Simulation summary

amorphous In2O3, 11 O atoms (those within 4 Å of the defect) at an O vacancy (charge 0; the missing O was bonded to 4 In; nearest metals In at 1.8 Å, In at 2.2 Å, In at 2.9 Å, In at 3.0 Å and In at 3.1 Å)
functional: r²SCAN
remark: not checked against measurements; a learned potential made the glass; it may ionize in a larger cell; includes a lasting rearrangement of the glass
average initial-state O 1s core-level binding energy shift relative to the same atoms in the defect-free structure: 0.04 eV